Simulation summary

We ran r2SCAN+rVV10 on NbNiTe5(0 1 0) surface (space group Cmcm) (terminated by Te over 4 Te) and found that its cleavage energy is 24.8 meV/Å² and its tensile surface stress averaged over directions is 0.1 N/m.